Simulation summary

| Crystal | Symmetry | Case | Theory | Remark | Result |
|---|---|---|---|---|---|
| monoclinic zirconium(IV) oxide | - | Cl–F defect pair (Cl_O–F_i), charge -1, spin 1/2, on the O site with 3 Zr at a mean 2.09 Å, about C1 symmetry, nucleus: Cl with 4 Zr at 2.48 to 2.85 Å, 5 O at 2.54 to 2.82 Å and 1 F at 2.55 Å, part of the defect, 2.48 Å from the atom with the most spin | r2SCAN on HSE06 geometries | - | net spin on the atom (in its Voronoi cell) 0.015 electrons |
| elemental silicon-I | - | S–N defect pair (S_Si–N_i), charge 0, spin 1/2, about Cs symmetry, nucleus: Si with 1 S at 2.34 Å and 3 Si at 2.34 to 2.36 Å, with the most spin, mean of 2 alike | hybrid DFT (HSE06) | the cell is far too small for this state | net spin on the atom (in its Voronoi cell) 0.086 electrons; net s spin on the atom (in its PAW sphere) 0.005 electrons; net p spin on the atom (in its PAW sphere) 0.025 electrons; net d spin on the atom (in its PAW sphere) 0.001 electrons |
| monoclinic HfO2 | P21/c | W on Hf's site next to a vacancy of O, charge +1, spin 1/2, on the O site with 4 Hf at a mean 2.20 Å, about C1 symmetry, nucleus: Hf with 6 O at 2.04 to 2.20 Å, 3.4 Å from the atom with the most spin | hybrid DFT (HSE06) | - | net spin on the atom (in its Voronoi cell) -0.030 electrons; net s spin on the atom (in its PAW sphere) -0.001 electrons; net p spin on the atom (in its PAW sphere) -0.001 electrons; net d spin on the atom (in its PAW sphere) -0.011 electrons |
| 4H-carborundum | P63mc, No. 186 | substitutional vanadium on the Si site complexed with H in an interstitial position, 4H polytype, charge +1, spin 1/2, on the quasi-cubic site of Si, about C1 symmetry, nucleus: C with 4 Si at 1.85 to 1.89 Å, 3.95 Å from the atom with the most spin | r2SCAN on HSE06 geometries | - | net spin on the atom (in its Voronoi cell) 0.011 electrons |
| quartz (silicon(IV) oxide) | P3221, No. 154 | Hf–P defect pair (Hf_Si–P_Si), charge 0, spin 1/2, about C1 symmetry, nucleus: Si with 4 O at 1.61 to 1.62 Å, 3.04 Å from the atom with the most spin | DD-PBE0 on HSE06 geometries | this charge is never the stable one | net spin on the atom (in its Voronoi cell) 0.012 electrons |
| ZB gallium monoarsenide | - | Ga–Ga defect pair (Ga_As–Ga_As), charge +1, spin 1/2, about Cs symmetry, nucleus: Ga with 4 As at 2.44 to 2.45 Å, 5.72 Å from the atom with the most spin, mean of 2 alike | hybrid DFT (HSE06) | the ground state is unsure | net spin on the atom (in its Voronoi cell) 0.021 electrons; net s spin on the atom (in its PAW sphere) 0.002 electrons; net p spin on the atom (in its PAW sphere) 0.016 electrons; net d spin on the atom (in its PAW sphere) 0.003 electrons |
| C | Fd-3m | Al on C's site next to Sn on C's site, charge 0, spin 1/2, about Cs symmetry, nucleus: Sn with 6 C at 1.95 to 2.42 Å and 1 Al at 2.32 Å, part of the defect, 2.13 Å from the atom with the most spin | r2SCAN on HSE06 geometries | - | net spin on the atom (in its Voronoi cell) 0.017 electrons |
| α-aluminum(III) oxide | - | Ru in an interstitial position, charge -1, spin 1/2, about C1 symmetry, nucleus: Ru with 4 O at 2.01 to 2.52 Å and 3 Al at 2.19 to 2.28 Å, part of the defect and with the most spin | DD-PBE0 on HSE06 geometries | this charge is never the stable one | net spin on the atom (in its Voronoi cell) 0.735 electrons |